First-principles data

Crystal & Symmetry & System & Functional & Result \\
\hline
TiGeSi & Cmcm, orthorhombic & - & DFT (r2SCAN) & shear modulus 93 GPa; Young's modulus of elasticity 223 GPa \\
Sc$_{3}$AsS$_{2}$ & P$\bar{3}$m1, trigonal & spin-orbit: if heavy & DFT (r2SCAN) & ρ$_{ph}$(300 K) along the best-conducting direction (r2SCAN, SOC-corrected where applicable) 27.86 μΩ cm; resistivity anisotropy ρ$_{max}$/ρ$_{min}$ (r2SCAN, with any spin-orbit correction) 1.08; ρ$_{ph}$(77 K) from Ziman's formula (r2SCAN, with any SOC correction) 3.77 μΩ cm; d ln ρ$_{e}$-ph/dT at T = 300 K (r2SCAN, SOC-corrected where applicable) 0.373 % per K; Drude relaxation time at 300 K (r2SCAN, with any spin-orbit correction) 6.8 fs; r²SCAN intraband plasma frequency with spin-orbit coupling correction, if any 5.02 eV \\
Mo$_{6}$ZnSi & Pm$\bar{3}$, cubic & - & DFT (r2SCAN) & clean-limit λ$_{L}$ (r2SCAN, SOC-corrected where applicable) 52 nm; r2SCAN superconducting coherence length in the clean limit, including any spin-orbit correction 979 nm; r2SCAN λ⟨ω²⟩ with spin-orbit correction where applied 270 meV²; logarithmic average phonon frequency ω$_{log}$ in r2SCAN, including any spin-orbit correction 24.0 meV \\
RbPbAsO$_{4}$ & P2$_{1}$/m, monoclinic & - & r²SCAN+rVV10 & bulk modulus 19 GPa \\